{"compound": "lone Pb atom on a substrate-free pristine InSe single layer", "method": "RPBE on r²SCAN+rVV10 geometries", "remark": "the same calculation in r2SCAN+rVV10 missed its lab check", "binding energy (at its deepest site, against the free atom, positive if bound) [eV]": 0.85, "energy relative to the free atom (at the transition state for passing through) [eV]": 1.39}
{"compound": "lone Pt adatom on a suspended h-BN sheet, one layer thick, with a tetravacancy of one N and its three neighbours, its 6 edge atoms replaced by O", "method": "RPBE on r²SCAN+rVV10 geometries", "remark": "the same calculation in r2SCAN+rVV10 missed its lab check", "binding energy (at its deepest site, against the free atom, positive if bound) [eV]": 0.41, "energy relative to the free atom (at the transition state for passing through) [eV]": 0.76, "energy relative to an adatom on the pristine sheet (at its deepest site) [eV]": 0.62, "energy relative to an adatom on the pristine sheet (at the transition state for passing through) [eV]": 1.79}
{"compound": "isolated sodium atom on a free-standing hexagonal BN monolayer with a quadruple vacancy, formed by removing one N atom and the three atoms bonded to it", "method": "RPBE on r²SCAN+rVV10 geometries", "remark": "the same calculation in r2SCAN+rVV10 missed its lab check", "binding energy (at its deepest site, against the free atom, positive if bound) [eV]": 2.91, "energy relative to the free atom (at the transition state for passing through) [eV]": -2.82, "energy relative to an adatom on the pristine sheet (at its deepest site) [eV]": -2.93, "energy relative to an adatom on the pristine sheet (at the transition state for passing through) [eV]": -2.85}
{"compound": "Cu", "space_group": "Fm-3m", "system": "Ni-O pair (Ni on Cu's site and interstitial O), 108-site supercell, 3.15 Å apart, sharing 3 host neighbours, O beside 6 Cu", "method": "PBEsol on rescaled r²SCAN geometries", "remark": "not checked against measurements", "binding energy (positive if they attract) [eV]": -0.072}
{"compound": "one Sb atom on free-standing monolayer 1T-PtS2 with two S vacancies, one in each face and as close as they can be", "method": "r²SCAN+rVV10", "remark": "this method missed its lab check; may not be converged; the empty opening is metastable", "binding energy (at its deepest site, against the free atom, positive if bound) [eV]": 3.91, "energy relative to the free atom (at the transition state for passing through) [eV]": -2.17, "energy relative to bulk Sb (at its deepest site) [eV]": -1.12, "energy relative to bulk Sb (at the transition state for passing through) [eV]": 0.62, "energy relative to an adatom on the pristine sheet (at its deepest site) [eV]": -2.98, "energy relative to an adatom on the pristine sheet (at the transition state for passing through) [eV]": -1.23}
{"compound": "one K atom on free-standing single-layer h-BN from which one hexagonal ring of six atoms is removed", "method": "RPBE on r²SCAN+rVV10 geometries", "remark": "the same calculation in r2SCAN+rVV10 missed its lab check", "binding energy (at its deepest site, against the free atom, positive if bound) [eV]": 2.65, "energy relative to an adatom on the pristine sheet (at its deepest site) [eV]": -2.73}
{"compound": "Al", "space_group": "Fm-3m", "system": "N-O pair (interstitial N and interstitial O), 108-site supercell", "method": "RPBE on rescaled r²SCAN geometries", "remark": "not checked against measurements; takes r2SCAN's k-mesh correction, which is too large for this functional; the interaction reaches far, so further shells and periodic images may matter", "binding energy (of the most stable configuration found, positive if they attract) [eV]": 0.318}
{"compound": "single Al atom on free-standing monolayer 1H-WSe2 with a single W vacancy", "method": "HSE06+rVV10 on r²SCAN+rVV10 geometries", "remark": "the same calculation in r2SCAN+rVV10 missed its lab check", "binding energy (at its deepest site, against the free atom, positive if bound) [eV]": 7.45, "energy relative to an adatom on the pristine sheet (at its deepest site) [eV]": -6.41}
{"compound": "one Mn atom on free-standing monolayer 1T-HfS2 with one S vacancy in the upper face", "method": "HSE06+rVV10 on r²SCAN+rVV10 geometries", "remark": "the same calculation in r2SCAN+rVV10 missed its lab check", "binding energy (at its deepest site, against the free atom, positive if bound) [eV]": 2.13, "energy relative to the free atom (at the transition state for passing through) [eV]": 0.02, "energy relative to an adatom on the pristine sheet (at its deepest site) [eV]": -0.29, "energy relative to an adatom on the pristine sheet (at the transition state for passing through) [eV]": 1.86}
{"compound": "one W atom on free-standing pristine monolayer 1T-PtSe2", "method": "HSE06+rVV10 on r²SCAN+rVV10 geometries", "remark": "the same calculation in r2SCAN+rVV10 missed its lab check; may not be converged", "binding energy (at its deepest site, against the free atom, positive if bound) [eV]": 5.36, "energy relative to the free atom (at the transition state for passing through) [eV]": -4.45}
{"compound": "one Au atom on free-standing monolayer 1H-NbS2 with one S vacancy in the upper face", "method": "r²SCAN+rVV10 on rev-vdW-DF2 geometries", "remark": "this method missed its lab check; noisy, as this method makes the sheet falsely magnetic", "binding energy (at its deepest site, against the free atom, positive if bound) [eV]": 3.86, "energy relative to the free atom (at the transition state for passing through) [eV]": -0.40, "energy relative to an adatom on the pristine sheet (at its deepest site) [eV]": -1.98, "energy relative to an adatom on the pristine sheet (at the transition state for passing through) [eV]": 1.47}
{"compound": "isolated Mn atom on defective free-standing ML 1T-SnS2 (one V_S, upper S sublayer)", "method": "rev-vdW-DF2 on r²SCAN+rVV10 geometries", "remark": "the same calculation in r2SCAN+rVV10 missed its lab check; a lower state that displaces an atom of the sheet isn't counted", "binding energy (at its deepest site, against the free atom, positive if bound) [eV]": 4.20, "energy relative to an adatom on the pristine sheet (at its deepest site) [eV]": -0.78}
{"compound": "one Ru atom on free-standing graphene with a divacancy", "method": "RPBE on r²SCAN+rVV10 geometries", "remark": "the same calculation in r2SCAN+rVV10 missed its lab check", "binding energy (at its deepest site, against the free atom, positive if bound) [eV]": 6.54, "energy relative to the free atom (at the transition state for passing through) [eV]": -4.89, "energy relative to an adatom on the pristine sheet (at its deepest site) [eV]": -5.62, "energy relative to an adatom on the pristine sheet (at the transition state for passing through) [eV]": -3.97}
{"compound": "single K atom on free-standing monolayer 1H-MoS2 with a single Mo vacancy", "method": "rev-vdW-DF2 on r²SCAN+rVV10 geometries", "remark": "the same calculation in r2SCAN+rVV10 missed its lab check", "binding energy (at its deepest site, against the free atom, positive if bound) [eV]": 3.20, "energy relative to the free atom (at the transition state for passing through) [eV]": -0.58, "energy relative to an adatom on the pristine sheet (at its deepest site) [eV]": -1.58, "energy relative to an adatom on the pristine sheet (at the transition state for passing through) [eV]": 1.04}
{"compound": "one yttrium atom on an unsupported, defect-free monolayer of 1H-TaS2", "method": "rev-vdW-DF2", "remark": "the same calculation in r2SCAN+rVV10 missed its lab check", "binding energy (at its deepest site, against the free atom, positive if bound) [eV]": 6.66, "energy relative to the free atom (at the transition state for passing through) [eV]": -2.69, "energy relative to bulk Y (at its deepest site) [eV]": -2.43, "energy relative to bulk Y (at the transition state for passing through) [eV]": 1.54}
{"compound": "Ag adatom on a free-standing 1H-WSe2 monolayer containing a single top-layer Se vacancy", "method": "RPBE on r²SCAN+rVV10 geometries", "remark": "the same calculation in r2SCAN+rVV10 missed its lab check", "binding energy (at its deepest site, against the free atom, positive if bound) [eV]": 1.26, "energy relative to the free atom (at the transition state for passing through) [eV]": 4.20, "energy relative to an adatom on the pristine sheet (at its deepest site) [eV]": -1.19, "energy relative to an adatom on the pristine sheet (at the transition state for passing through) [eV]": 4.27}
{"compound": "Li adatom on a free-standing graphene monolayer with one missing C atom", "method": "rev-vdW-DF2 on r²SCAN+rVV10 geometries", "remark": "the same calculation in r2SCAN+rVV10 missed its lab check", "binding energy (at its deepest site, against the free atom, positive if bound) [eV]": 2.82, "energy relative to the free atom (at the transition state for passing through) [eV]": -0.12, "energy relative to an adatom on the pristine sheet (at its deepest site) [eV]": -1.51, "energy relative to an adatom on the pristine sheet (at the transition state for passing through) [eV]": 1.19}
{"compound": "Rh adatom on freestanding perfect graphene, biaxially stretched by 4%", "method": "rev-vdW-DF2 on r²SCAN+rVV10 geometries", "remark": "the same calculation in r2SCAN+rVV10 missed its lab check", "binding energy (at its deepest site, against the free atom, positive if bound) [eV]": 2.18, "energy relative to the free atom (at the transition state for passing through) [eV]": 4.46}